NbSn in I4/mmm, no. 139 (-0.8% uniaxial strain along [001]) was studied in r²SCAN, where its atomic volume equals 22 Å3/atom. Within TASK, Mg2MoO5 in Cmcm, no. 63 (at 15 GPa) is found to have an effective mass of electrons of 1.27 m_0. C4H3N3 in Pc, no. 7 (+4.5% uniaxial strain along [001]) was studied in DFT-LDA (remark: doubtful), where its effective mass of electrons equals 3.30 m_0. Within DFT-LDA, CaZnBiSb in I4/mmm, no. 139 (+1% biaxial strain in the (100) plane, other dimensions held) is found to have a mean density of states in a window of roughly ±0.2 eV centred on EF of 0.175 states/eV per atom. Within HSE, CsNa2BiSe4 in I-42m, no. 121 is found to have a computed bandgap energy of 1.8 eV. Within r²SCAN, ZrAlNi6 in P4/mmm, no. 123 is found to have a K0 of 194 GPa. Within r²SCAN, CaIn2Sb in P4/mmm is found to have a crystallographic density Dx of 5.988 g cm⁻³, a mean NN distance of 3.209 Å, an a-axis lattice constant of 4.538 Å, a lattice constant c of 5.272 Å and a Sb-site bond length averaged over the 12 nearest neighbours of 3.388 Å. post-perovskite aluminum(III) oxide (at 6 GPa) was studied in HSE, where its computed bandgap energy equals 6.8 eV. Experiment gives Al2O3 (phase not stated) at ambient pressure a band gap of 8.8 eV.